Computed values

Compound  Symmetry  System  Functional  Remark  Result
Sn-doped InAs (F-43m, 6.25% of As sites substituted, 1.1×10²¹ cm⁻³)  -  periodic array of neutral dopants, at the undoped r2SCAN+rVV10 lattice, no spin-orbit coupling  LAK on r2SCAN geometries  the same calculation in HSE06 missed its lab check; the band is ill-defined at some k-points; the mass is rough, as the band is strongly mixed  hole effective mass from the plasma frequency 0.498 mₑ; bare free-carrier plasmon energy 1.75 eV
Ti5Si3 thermal ALD with alternating TiCl4 and SiH3CH3 pulses, TiCl4 first, on Ti5Si3(0001) with mixed Si–Ti termination  -  doses: 10 Pa for 2 s then 100 Pa for 10 s, with 5 s purges  a mean-field microkinetic model on r2SCAN+rVV10//rev-vdW-DF2 (worse than guessing on published processes)  this model missed its lab check; saturation is unsure, as dense layers rebuild the surface; no growth of Ti5Si3, with solid TiCl3 favoured; that may be false, as this functional puts deposition too far uphill  net GPC (Si, 100 °C) 0.00 atoms/nm²; net GPC (Ti, 100 °C) 0.00 atoms/nm²
m-phase HfO2 (P21/c) containing aluminum at 6.25% and molybdenum at 3.12% of all cations  -  stress-free, one quasi-random Hf29Al2MoO64 cell  r²SCAN  not checked against measurements  average ion-clamped dielectric constant ε_∞ 4.60
W(110), with half a layer of O in threefold hollows (2×1)  -  recoil ejection of W from the surface, kick along the outward normal to the W atom, which has 10 W-W and 1 W-O bonds to the surface and lies 1.20 Å below the highest atom, 1.13 nm² cell at 0 K  r²SCAN  -  average W-W bond length to the surface before the kick 2.89 Å; r(W–O) of the bond to the substrate prior to the kick 2.05 Å; q_Bader of the kicked W (before the kick) 0.35 e; average net atomic charge (Bader) per O atom bonded to it before the recoil is applied -1.04 e; average net atomic charge (Bader) per W atom bonded to it before the recoil is applied 0.32 e
amorphous In-Zn oxide (In:Zn = 5:1)  -  In atom (bonded to 6 O; 2.16 Å from the defect) at an O vacancy with one H 4.1 Å away (charge +1; as H on metal; the missing O was bonded to 4 In; the metals nearest to the vacant site are In at 2.2 Å, In at 2.3 Å, In at 2.5 Å, In at 2.7 Å and Zn at 2.9 Å)  LAK on r2SCAN geometries  such values missed their lab check, which had only other elements; a learned potential made the glass  indium-115 quadrupolar coupling C_Q -308 MHz
the gas-phase ligand exchange Rh(EtCp)(CO)2 + Al(CH3)3 → Rh(CH3)(CO)2 + Al(EtCp)(CH3)2  -  -  ωB97X-D3(BJ)  -  ΔS_TS (298 K, 1 bar, singlet, step 1 of 2, vs. separated reactants) -196.7 J/(mol K); ZPE contribution to ΔH‡ referenced to infinitely separated reactants (singlet channel, step 1 of 2) 3.7 kJ mol⁻¹
amorphous indium-gallium oxide (1:2 In:Ga)  -  Ga atom (bonded to 5 O; to 4 O without the defect; 3.86 Å from the defect) at an O vacancy holding one H (charge +1; as H on metal; the missing O was bonded to 3 Ga; nearest metals Ga at 1.7 Å, Ga at 1.9 Å, Ga at 2.2 Å, In at 3.2 Å and Ga at 3.7 Å)  HSE06 on r2SCAN geometries  such values missed their lab check; a learned potential made the glass; includes a lasting rearrangement of the glass; the sign means little, as η is near 1  nuclear quadrupole coupling constant C_Q of ⁷¹Ga -18.9 MHz
pristine m-HfO2(-111) surface  -  band of the antisymmetric N-C stretch of CH3 bonded to N (mixed with the rock of CH3 bonded to N; one mode per cell) at the reacting site after the step SiMe3(NMe2) → SiMe3* + NMe2*, 1.3 nm² cell  rev-vdW-DF2  not checked against measurements; the product may have lower forms  infrared intensity per cell for polarization perpendicular to the surface 1.0 km/mol
amorphous In-Zn oxide (In:Zn = 1:3)  -  Zn atom (with a share of the trapped electrons; neighbours O at 1.94, 2.08 and 2.11 Å; nearest metal Zn at 2.45 Å; 2.38 Å from the defect) at interstitial H (charge -1; as a hydroxyl; nearest metals Zn at 2.4 Å, Zn at 2.4 Å, Zn at 2.7 Å, Zn at 2.8 Å and Zn at 2.9 Å)  LAK ΔSCF on r2SCAN geometries  not checked against measurements; a learned potential made the glass; it may ionize in a larger cell; metals trap two of the electrons, and in HSE06 such forms are almost never as stable as charge +1; includes a lasting rearrangement of the glass; without the cell's charged background, about 0.2 eV higher per unit of positive charge  ΔBE(Zn 2p) relative to the Zn mean in the defect-free film -0.18 eV
ordered Hf0.5Zr0.5O2  Pc, No. 7  gold substitutional on hafnium (Au_{Hf}), polar orthorhombic phase, Hf and Zr in alternate (001) planes, charge 0, spin 1/2, about C1 symmetry, nucleus: Au with 5 O at 2.00 to 2.20 Å, part of the defect, 2.2 Å from the atom with the most spin  r2SCAN on HSE06 geometries  transition-metal guests' couplings missed their lab check; the orbital term is left out, and may be large  isotropic HFCC of gold-197 53.1 MHz; b(¹⁹⁷Au) (A_∥ = A_iso + 2b) 15.3 MHz
Si3N4 on the polar faces of Al0.25Ga0.75N  -  Si atom (bonded to 3 N at 1.73 to 1.78 Å and 1 Si at 2.44 Å; 1.4 Å from the defect's centre; 4.8 Å into the amorphous Si3N4 from the interface at the N face (000-1) of Al0.25Ga0.75N) at an N vacancy (charge +1; 5.3 Å into the amorphous Si3N4 from the interface at the N face (000-1) of Al0.25Ga0.75N) in a stack  r2SCAN ΔSCF on HSE06 geometries  atoms' shifts narrowly missed their lab check; one small model of the interface; includes a wider rearrangement of the stack; the frozen core made Si's shifts 12% too large in test molecules  ΔBE (Si 2p, same atom, with defect minus without) -0.41 eV
Sn monomer at a close-packed step on Nb(110)  -  -  r2SCAN+rVV10  this method missed its lab check on barriers; the program warned about an electronic state; the slab's magnetism may be an artefact  upper-terrace diffusion barrier (hopping) 0.229 eV; E_a for step descent by hopping (initial state at the upper step edge) 0.975 eV; ΔE_ES for the hopping mechanism, E_TS(descent) − E_TS(terrace) 0.719 eV; exchange barrier for interlayer transport down the step, measured from the upper-edge site 0.372 eV; Ehrlich-Schwoebel (ES) barrier, exchange mechanism, as descent saddle minus terrace saddle 0.116 eV